First-principles data

[r²SCAN+rVV10] AgAuTe [#98]: formation energy = -0.03 eV per atom
[DFT-r2SCAN] Fe5Pd [P4/nmm]: formation energy = -0.05 eV per atom